First-principles data

Crystal, Case, Theory, Remark, Result
InGaZnO4 with an amorphous structure, "O atom (bonded to 2 In and 1 Ga; 2.79 Å from the defect) at an O vacancy (charge +2; the missing O was bonded to 1 In, 1 Ga and 1 Zn; nearest metals Zn at 2.3 Å, In at 2.6 Å, Ga at 2.7 Å, Zn at 3.2 Å and In at 3.4 Å)", DFT-r2SCAN, "not checked against measurements; a learned potential made the glass; without the cell's charged background, about 0.2 eV higher per unit of positive charge; with the core hole its sign may differ", "initial-state contribution to the O 1s binding energy shift from the average over O atoms in the defect-free film 0.15 eV; initial-state contribution to the O 1s binding energy shift, referenced to the same atom with no defect present 0.30 eV"
amorphous In-Ga-Zn oxide (In:Ga:Zn = 3:1:2), "O atom (bonded to 3 In and 1 Ga; 3.18 Å from the defect) at interstitial H (charge -1; as H on metal; nearest metals In at 1.7 Å, Ga at 2.9 Å, In at 3.0 Å, In at 3.4 Å and In at 3.4 Å)", DFT-r2SCAN, "not checked against measurements; a learned potential made the glass; usually not the lowest form at this charge; without the cell's charged background, about 0.2 eV higher per unit of positive charge; with the core hole its sign may differ", "initial-state contribution to the O 1s binding energy shift from the average over O atoms in the defect-free film -0.11 eV; initial-state contribution to the O 1s binding energy shift, referenced to the same atom with no defect present 0.03 eV"
a-InZnO (In:Zn = 1:3), "O atom (bonded to 4 Zn; 2.64 Å from the defect) at an O vacancy (charge +2; the missing O was bonded to 1 In and 3 Zn; nearest metals Zn at 1.7 Å, In at 2.0 Å, Zn at 2.6 Å, Zn at 3.1 Å and Zn at 3.2 Å)", DFT-r2SCAN, "not checked against measurements; a learned potential made the glass; without the cell's charged background, about 0.2 eV higher per unit of positive charge; with the core hole its sign may differ", "initial-state contribution to the O 1s binding energy shift from the average over O atoms in the defect-free film -0.12 eV; initial-state contribution to the O 1s binding energy shift, referenced to the same atom with no defect present 0.02 eV"
Ga2O3 with an amorphous structure, "O atom (bonded to 4 Ga; 2.88 Å from the defect) at an O vacancy holding two H (charge +2; as one H on metal and a hydroxyl; the missing O was bonded to 3 Ga; nearest metals Ga at 1.8 Å, Ga at 1.9 Å, Ga at 2.4 Å, Ga at 3.1 Å and Ga at 3.5 Å)", DFT-r2SCAN, "not checked against measurements; a learned potential made the glass; without the cell's charged background, about 0.2 eV higher per unit of positive charge; with the core hole its sign may differ", "initial-state contribution to the O 1s binding energy shift from the average over O atoms in the defect-free film 0.82 eV; initial-state contribution to the O 1s binding energy shift, referenced to the same atom with no defect present 0.02 eV"
a-In–Ga–Zn–O with cation ratio In:Ga:Zn = 5:1:6, "O atom (neighbours Zn at 1.88 Å (which has 4 O), Zn at 1.92 Å (4 O), In at 2.11 Å (6 O); 3.79 Å from the defect) at an O vacancy holding one H (charge -1; as H on metal; the missing O was bonded to 2 In and 2 Zn; nearest metals Zn at 1.9 Å, In at 2.1 Å, In at 2.1 Å, Zn at 2.5 Å and In at 3.2 Å)", DFT-r2SCAN, "not checked against measurements; a learned potential made the glass; it may ionize in a larger cell; metals trap two of the electrons, and in HSE06 such forms are almost never as stable as charge +1; without the cell's charged background, about 0.2 eV higher per unit of positive charge; with the core hole its sign may differ", "initial-state contribution to the O 1s binding energy shift from the average over O atoms in the defect-free film -0.36 eV; initial-state contribution to the O 1s binding energy shift, referenced to the same atom with no defect present -1.02 eV"
a-In–Ga–Zn–O with cation ratio In:Ga:Zn = 3:1:1, "O atom (bonded to 3 In and 1 Ga; 3.29 Å from the defect) at an O vacancy holding one H (charge +1; as H on metal; the missing O was bonded to 2 In and 2 Zn; nearest metals Zn at 2.0 Å, In at 2.1 Å, In at 2.4 Å, Zn at 2.6 Å and Zn at 3.1 Å)", DFT-r2SCAN, "not checked against measurements; a learned potential made the glass; without the cell's charged background, about 0.2 eV higher per unit of positive charge; with the core hole its sign may differ", "initial-state contribution to the O 1s binding energy shift from the average over O atoms in the defect-free film 0.29 eV; initial-state contribution to the O 1s binding energy shift, referenced to the same atom with no defect present 0.14 eV"
a-In–Ga–Zn–O with cation ratio In:Ga:Zn = 1:1:4, "O atom (bonded to 4 Zn; to 1 In and 3 Zn without the defect; 3.55 Å from the defect) at an O vacancy holding one H (charge +1; as H on metal; the missing O was bonded to 4 Zn; nearest metals Zn at 2.0 Å, Zn at 2.0 Å, Zn at 2.0 Å, Zn at 3.0 Å and Zn at 3.4 Å)", DFT-r2SCAN, "not checked against measurements; a learned potential made the glass; without the cell's charged background, about 0.2 eV higher per unit of positive charge; with the core hole its sign may differ", "initial-state contribution to the O 1s binding energy shift from the average over O atoms in the defect-free film -0.20 eV; initial-state contribution to the O 1s binding energy shift, referenced to the same atom with no defect present -0.16 eV"
a-In–Ga–Zn–O with cation ratio In:Ga:Zn = 5:1:3, "O atom (bonded to 2 In and 2 Zn; 3.50 Å from the defect) at an O vacancy (charge 0; the missing O was bonded to 2 In, 1 Ga and 1 Zn; nearest metals Ga at 1.7 Å, Zn at 1.7 Å, In at 2.5 Å, In at 3.0 Å and Ga at 3.5 Å)", DFT-r2SCAN, not checked against measurements; a learned potential made the glass; with the core hole its sign may differ, "initial-state contribution to the O 1s binding energy shift from the average over O atoms in the defect-free film -0.11 eV; initial-state contribution to the O 1s binding energy shift, referenced to the same atom with no defect present -0.30 eV"
a-In–Ga–Zn–O with cation ratio In:Ga:Zn = 1:1:2, "O atom (bonded to 1 In and 3 Zn; 2.71 Å from the defect) at interstitial H (charge -1; as H on metal; nearest metals Zn at 1.7 Å, In at 2.1 Å, Zn at 2.3 Å, Ga at 2.6 Å and In at 3.2 Å)", DFT-r2SCAN, "not checked against measurements; a learned potential made the glass; usually not the lowest form at this charge; without the cell's charged background, about 0.2 eV higher per unit of positive charge; with the core hole its sign may differ", "initial-state contribution to the O 1s binding energy shift from the average over O atoms in the defect-free film -0.76 eV; initial-state contribution to the O 1s binding energy shift, referenced to the same atom with no defect present -0.40 eV"
a-In–Ga–Zn–O with cation ratio In:Ga:Zn = 4:2:3, "O atom (bonded to 2 In and 1 Ga; 2.88 Å from the defect) at an O vacancy holding one H (charge -1; as H on metal; the missing O was bonded to 3 In; nearest metals In at 1.4 Å, In at 2.1 Å, In at 2.3 Å, Zn at 2.9 Å and Zn at 3.3 Å)", DFT-r2SCAN, "not checked against measurements; a learned potential made the glass; it may ionize in a larger cell; metals trap two of the electrons, and in HSE06 such forms are almost never as stable as charge +1; without the cell's charged background, about 0.2 eV higher per unit of positive charge; with the core hole its sign may differ", "initial-state contribution to the O 1s binding energy shift from the average over O atoms in the defect-free film -0.15 eV; initial-state contribution to the O 1s binding energy shift, referenced to the same atom with no defect present -0.27 eV"
amorphous In-Ga-Zn oxide (In:Ga:Zn = 2:1:2), "O atom (bonded to 3 In; to 3 In and 1 Ga without the defect; 3.32 Å from the defect) at an O vacancy holding one H (charge -1; as H on metal; the missing O was bonded to 3 In and 1 Ga; nearest metals Ga at 1.6 Å, In at 2.2 Å, In at 2.4 Å, In at 2.5 Å and Ga at 3.4 Å)", DFT-r2SCAN, "not checked against measurements; a learned potential made the glass; it may ionize in a larger cell; metals trap two of the electrons, and in HSE06 such forms are almost never as stable as charge +1; includes a lasting rearrangement of the glass; without the cell's charged background, about 0.2 eV higher per unit of positive charge; with the core hole its sign may differ", "initial-state contribution to the O 1s binding energy shift from the average over O atoms in the defect-free film -0.18 eV; initial-state contribution to the O 1s binding energy shift, referenced to the same atom with no defect present -0.17 eV"
a-InGaO (In:Ga = 1:1), "O atom (bonded to 3 In and 1 Ga; 2.85 Å from the defect) at an O vacancy holding two H (charge +2; as one H on metal and a hydroxyl; the missing O was bonded to 1 In and 2 Ga; nearest metals Ga at 1.6 Å, In at 2.1 Å, Ga at 2.7 Å, Ga at 3.0 Å and In at 3.2 Å)", DFT-r2SCAN, "not checked against measurements; a learned potential made the glass; without the cell's charged background, about 0.2 eV higher per unit of positive charge; with the core hole its sign may differ", "initial-state contribution to the O 1s binding energy shift from the average over O atoms in the defect-free film 0.50 eV; initial-state contribution to the O 1s binding energy shift, referenced to the same atom with no defect present 0.11 eV"
In2O3 with an amorphous structure, "O atom (neighbours In at 2.04 Å (which has 5 O), In at 2.06 Å (6 O), In at 2.09 Å (5 O)), pristine structure from quench run 2", DFT-r2SCAN, not checked against measurements; a learned potential made the glass, initial-state contribution to the O 1s binding energy shift from the average over O atoms in the defect-free film -0.39 eV
amorphous In-Ga-Zn oxide (In:Ga:Zn = 4:1:1), "O atom (bonded to 3 In and 1 Ga; 2.87 Å from the defect) at an O vacancy holding one H (charge -1; as H on metal; the missing O was bonded to 3 In and 1 Ga; nearest metals In at 1.6 Å, In at 1.7 Å, In at 2.5 Å, In at 3.3 Å and In at 3.4 Å)", DFT-r2SCAN, "not checked against measurements; a learned potential made the glass; it may ionize in a larger cell; metals trap two of the electrons, and in HSE06 such forms are almost never as stable as charge +1; without the cell's charged background, about 0.2 eV higher per unit of positive charge; with the core hole its sign may differ", "initial-state contribution to the O 1s binding energy shift from the average over O atoms in the defect-free film 0.70 eV; initial-state contribution to the O 1s binding energy shift, referenced to the same atom with no defect present -0.06 eV"
a-GaZnO (Ga:Zn = 1:2), "O atom (bonded to 1 Ga and 2 Zn; 3.87 Å from the defect) at interstitial H (charge -1; as a hydroxyl; nearest metals Zn at 2.3 Å, Zn at 2.4 Å, Ga at 2.6 Å, Ga at 2.6 Å and Ga at 2.9 Å)", DFT-r2SCAN, "not checked against measurements; a learned potential made the glass; metals trap two of the electrons, and in HSE06 such forms are almost never as stable as charge +1; without the cell's charged background, about 0.2 eV higher per unit of positive charge; with the core hole its sign may differ", "initial-state contribution to the O 1s binding energy shift from the average over O atoms in the defect-free film -0.16 eV; initial-state contribution to the O 1s binding energy shift, referenced to the same atom with no defect present -0.07 eV"
a-In–Ga–Zn–O with cation ratio In:Ga:Zn = 1:3:2, "O atom (bonded to 2 Ga and 2 Zn; 2.77 Å from the defect) at an O vacancy holding one H (charge -1; as H on metal; the missing O was bonded to 1 In and 2 Ga; nearest metals Ga at 1.8 Å, Ga at 2.0 Å, Ga at 2.8 Å, In at 3.0 Å and Zn at 3.3 Å)", DFT-r2SCAN, "not checked against measurements; a learned potential made the glass; metals trap two of the electrons, and in HSE06 such forms are almost never as stable as charge +1; includes a lasting rearrangement of the glass; without the cell's charged background, about 0.2 eV higher per unit of positive charge; with the core hole its sign may differ", "initial-state contribution to the O 1s binding energy shift from the average over O atoms in the defect-free film 0.21 eV; initial-state contribution to the O 1s binding energy shift, referenced to the same atom with no defect present -0.37 eV"
a-In–Ga–Zn–O with cation ratio In:Ga:Zn = 2:2:1, "O atom (bonded to 2 In and 1 Ga; 3.35 Å from the defect) at interstitial H (charge +1; as a hydroxyl; nearest metals Ga at 2.3 Å, Ga at 2.4 Å, Ga at 2.6 Å, Zn at 2.7 Å and In at 2.7 Å)", DFT-r2SCAN, "not checked against measurements; a learned potential made the glass; without the cell's charged background, about 0.2 eV higher per unit of positive charge; with the core hole its sign may differ", "initial-state contribution to the O 1s binding energy shift from the average over O atoms in the defect-free film -0.28 eV; initial-state contribution to the O 1s binding energy shift, referenced to the same atom with no defect present 0.06 eV"
amorphous Ga-Zn oxide (Ga:Zn = 1:1), "O atom (bonded to 2 Ga and 2 Zn; 2.71 Å from the defect) at interstitial H (charge -1; as H on metal; nearest metals Zn at 1.6 Å, Ga at 2.2 Å, Ga at 2.4 Å, Ga at 2.9 Å and Ga at 3.0 Å)", DFT-r2SCAN, "not checked against measurements; a learned potential made the glass; usually not the lowest form at this charge; without the cell's charged background, about 0.2 eV higher per unit of positive charge; with the core hole its sign may differ", "initial-state contribution to the O 1s binding energy shift from the average over O atoms in the defect-free film 0.47 eV; initial-state contribution to the O 1s binding energy shift, referenced to the same atom with no defect present -0.23 eV"
a-In–Ga–Zn–O with cation ratio In:Ga:Zn = 2:1:3, "O atom (bonded to 4 In; 3.81 Å from the defect) at interstitial H (charge +1; as a hydroxyl; nearest metals Zn at 2.3 Å, In at 2.3 Å, Zn at 2.4 Å, Ga at 2.7 Å and Zn at 3.0 Å)", DFT-r2SCAN, "not checked against measurements; a learned potential made the glass; without the cell's charged background, about 0.2 eV higher per unit of positive charge; with the core hole its sign may differ", "initial-state contribution to the O 1s binding energy shift from the average over O atoms in the defect-free film 0.28 eV; initial-state contribution to the O 1s binding energy shift, referenced to the same atom with no defect present 0.11 eV"
a-InGaO (In:Ga = 2:1), "O atom (bonded to 1 In and 2 Ga; 2.81 Å from the defect) at an O vacancy holding two H (charge +2; as one H on metal and a hydroxyl; the missing O was bonded to 3 In and 1 Ga; nearest metals In at 2.1 Å, Ga at 2.1 Å, In at 2.4 Å, In at 2.6 Å and In at 3.3 Å)", DFT-r2SCAN, "not checked against measurements; a learned potential made the glass; without the cell's charged background, about 0.2 eV higher per unit of positive charge; with the core hole its sign may differ", "initial-state contribution to the O 1s binding energy shift from the average over O atoms in the defect-free film 0.82 eV; initial-state contribution to the O 1s binding energy shift, referenced to the same atom with no defect present 0.27 eV"
a-InGaO (In:Ga = 3:1), "O atom (bonded to 3 In and 1 Ga; 3.76 Å from the defect) at an O vacancy (charge 0; the missing O was bonded to 4 In; nearest metals In at 1.9 Å, In at 2.1 Å, In at 2.3 Å, In at 3.0 Å and Ga at 3.2 Å)", DFT-r2SCAN, not checked against measurements; a learned potential made the glass; it may ionize in a larger cell; with the core hole its sign may differ, "initial-state contribution to the O 1s binding energy shift from the average over O atoms in the defect-free film 0.21 eV; initial-state contribution to the O 1s binding energy shift, referenced to the same atom with no defect present 0.09 eV"
amorphous In-Ga oxide (In:Ga = 1:2), "O atom (bonded to 2 In and 1 Ga; 3.74 Å from the defect) at an O vacancy holding one H (charge -1; as H on metal; the missing O was bonded to 2 In and 1 Ga; nearest metals Ga at 1.5 Å, In at 2.0 Å, In at 2.4 Å, Ga at 3.0 Å and Ga at 3.4 Å)", DFT-r2SCAN, "not checked against measurements; a learned potential made the glass; metals trap two of the electrons, and in HSE06 such forms are almost never as stable as charge +1; without the cell's charged background, about 0.2 eV higher per unit of positive charge; with the core hole its sign may differ", "initial-state contribution to the O 1s binding energy shift from the average over O atoms in the defect-free film -0.65 eV; initial-state contribution to the O 1s binding energy shift, referenced to the same atom with no defect present -0.47 eV"
amorphous In-Ga-Zn oxide (In:Ga:Zn = 1:2:1), "O atom (bonded to 1 Ga and 2 Zn; 2.93 Å from the defect) at interstitial H (charge -1; as H on metal; nearest metals Zn at 1.7 Å, Ga at 1.9 Å, Ga at 2.5 Å, Ga at 2.8 Å and Zn at 3.1 Å)", DFT-r2SCAN, "not checked against measurements; a learned potential made the glass; usually not the lowest form at this charge; includes a lasting rearrangement of the glass; without the cell's charged background, about 0.2 eV higher per unit of positive charge; with the core hole its sign may differ", "initial-state contribution to the O 1s binding energy shift from the average over O atoms in the defect-free film -0.36 eV; initial-state contribution to the O 1s binding energy shift, referenced to the same atom with no defect present -0.11 eV"
amorphous In-Ga-Zn oxide (In:Ga:Zn = 1:3:6), "O atom (bonded to 2 Ga and 2 Zn; to 2 Ga and 1 Zn without the defect; 2.48 Å from the defect) at interstitial H (charge -1; as H on metal; nearest metals Ga at 1.7 Å, Zn at 1.8 Å, Ga at 2.2 Å, Ga at 2.6 Å and In at 3.5 Å)", DFT-r2SCAN, "not checked against measurements; a learned potential made the glass; usually not the lowest form at this charge; without the cell's charged background, about 0.2 eV higher per unit of positive charge; with the core hole its sign may differ", "initial-state contribution to the O 1s binding energy shift from the average over O atoms in the defect-free film -0.56 eV; initial-state contribution to the O 1s binding energy shift, referenced to the same atom with no defect present -0.21 eV"